Simulation summary

Nb_Zr in a-Cu₅₀Zr₅₀ (mean over sites) was studied in RPBE on r²SCAN geometries (remark: not checked against measurements; a learned potential made the glass; only 1 site gave a value; sites were chosen for an easy hop of the host's atom), where its binding energy to a neighbouring Zr vacancy (positive if they attract) equals -0.32 eV and its barrier to hop into a neighbouring Zr vacancy equals 0.51 eV.

Sb_Zr in a-Ru₅₀Zr₅₀ (mean over sites) was studied in PBEsol on r²SCAN geometries (remark: not checked against measurements; a learned potential made the glass; only 1 site gave a value; sites were chosen for an easy hop of the host's atom), where its binding energy to a neighbouring Zr vacancy (positive if they attract) equals 0.30 eV and its barrier to hop into a neighbouring Zr vacancy equals 0.32 eV.